{"formula": "surface decomposition of Mo(C6H6)* to Mo* + C6H6* over Mo(321)", "xc": "harmonic transition-state theory on optB88-vdW//rev-vdW-DF2", "remark": "the same calculation in rev-vdW-DF2 missed its lab check on barriers; an adsorbate's ring lies on the surface, and has nearly left its metal", "log10 of the forward rate constant in s⁻¹ (200 °C)": 8.9, "log10 of the forward rate constant in s⁻¹ (300 °C)": 9.7, "log10 of the forward rate constant in s⁻¹ (400 °C)": 10.2}
{"formula": "reaction Ir(cyclo[CCH2CH2CHCHCH2CH2CH])(MeCp)* → Ir(MeCp)* + cyclo[CCH2CH2CHCHCH2CH2CH]* on Ir(111) precovered with 5.0 O per nm²", "case": "A = 1.61 nm²", "xc": "harmonic transition-state theory on optB88-vdW//rev-vdW-DF2", "remark": "the same calculation in rev-vdW-DF2 missed its lab check on clean surfaces' barriers; an adsorbate's ring lies on the surface, and has nearly left its metal; only an estimate, as no saddle converged", "log10 of the forward rate constant in s⁻¹ (200 °C)": -8.2, "log10 of the forward rate constant in s⁻¹ (300 °C)": -4.4, "log10 of the forward rate constant in s⁻¹ (400 °C)": -1.8}
{"formula": "Rh–CF3C(O)CC(CF3)O bond cleavage in Rh(CF3C(O)CC(CF3)O)(CO)2*, yielding Rh(CO)2* and CF3C(O)CC(CF3)O*, on Rh(111)", "xc": "harmonic transition-state theory on RPBE//rev-vdW-DF2", "remark": "the saddle has no imaginary mode on a rigid slab; the barrier may be far too high, as the path may not begin at the reactant's lowest pose", "log10 of the forward rate constant in s⁻¹ (200 °C)": 11.3, "log10 of the forward rate constant in s⁻¹ (300 °C)": 11.6, "log10 of the forward rate constant in s⁻¹ (400 °C)": 11.8}
{"formula": "the reaction HCOOH* → CHOH* + O* on Ru(10-15) precovered with 1.8 acac per nm²", "case": "1.69 nm² cell, acac: acetylacetonate", "xc": "harmonic transition-state theory on RPBE//rev-vdW-DF2", "remark": "the barrier may be far too high, as the path may not begin at the reactant's lowest pose; the barrier may be too low, as DFT didn't follow the whole path", "log10 of the forward rate constant in s⁻¹ (200 °C)": 2.5, "log10 of the forward rate constant in s⁻¹ (300 °C)": 4.3, "log10 of the forward rate constant in s⁻¹ (400 °C)": 5.5, "log10 of the backward rate constant in s⁻¹ (300 °C, per site at unit coverages)": -4.4}